Calculated properties

| Compound | Space group | Functional | Bulk modulus [GPa] |
|---|---|---|---|
| In3BP4 | Pmm2, No. 25 | PET-OMAD-S (machine-learned potential) | 76 |
| PbCs2H4 | I4/mmm, No. 139 | DFT-PBEsol | 17 |
| PtPdSr2O6 | P312, No. 149 | DFT-PBEsol | 98 |
| GaIrS | Pmn2_1, No. 31 | PET-OMat-S (machine-learned potential) | 130 |
| RhNb3 | Fm-3m, No. 225 | DFT-r2SCAN | 209 |
| MgCaSe2 | R-3m, No. 166 | AM05 | 57 |
| In5N3As2 | R-3m, No. 166 | PET-OMat-S (machine-learned potential) | 96 |
| Zn3Pt2Rh | P4/mmm, No. 123 | DFT-PBEsol | 204 |
| ScCsSe2 | R-3m, No. 166 | DFT-PBEsol | 43 |
| Rb4GaI5 | I4 | DFT-PBEsol | 11 |
| CaKSb | P4/nmm, No. 129 | DFT-PBEsol | 20 |
| CaHfSe3 | P-1 | PET-MAD-S 1.6 (machine-learned potential) | 33 |